{"formula": "Ba2CuTaO6", "sg": "Fm-3m", "xc": "r2SCAN+U with independent particles and r2SCAN+U's gap", "IPA optical dielectric constant": 10.32, "abs. coeff. (589 nm) [per μm]": 33.30}
{"formula": "SrCuO2", "sg": "Cmcm", "xc": "r2SCAN+U with independent particles and r2SCAN+U's gap", "IPA optical dielectric constant": 5.24, "abs. coeff. (589 nm) [per μm]": 33.75, "theoretical maximum solar cell efficiency for a film 50 nm thick [%]": 17.9}
{"formula": "CuFeO2", "sg": "I-4m2", "xc": "r2SCAN+U with independent particles and r2SCAN+U's gap", "IPA optical dielectric constant": 5.82, "abs. coeff. (589 nm) [per μm]": 3.92, "theoretical maximum solar cell efficiency for a film 30 nm thick [%]": 10.3}
{"formula": "SrV10O15", "sg": "Cmce", "xc": "r2SCAN+U with independent particles and r2SCAN+U's gap", "IPA optical dielectric constant": 8.07, "abs. coeff. (589 nm) [per μm]": 12.84, "theoretical maximum solar cell efficiency for a film 30 nm thick [%]": 13.2}
{"formula": "Ba2NdFeO6", "sg": "Fm-3m", "xc": "r2SCAN+U with independent particles and r2SCAN+U's gap", "IPA optical dielectric constant": 7.53, "abs. coeff. (589 nm) [per μm]": 23.16, "theoretical maximum solar cell efficiency for a film 50 nm thick [%]": 16.9}
{"formula": "La3BeTiS7", "sg": "P63", "xc": "r2SCAN with independent particles and HSE06's gap", "IPA optical dielectric constant": 7.08, "theoretical maximum solar cell efficiency for a film 30 nm thick [%]": 12.1, "abs. coeff. (589 nm) [per μm]": 2.40}